DFT results

α-cristobalite SiO2(101) surface with 4.9 single silanol groups per nm², band of the Si-O stretch of O bonded to Ru and Si (one mode per cell) at the reacting site after the step O-H* + RuCpEt(CO)2 → O-Ru(C5H5)(CO)2* + C2H6, lateral cell size 1.6 nm²
functional: rev-vdW-DF2
remark: not checked against measurements; the product may have lower forms
infrared intensity (per cell, field normal to the surface): 320 km/mol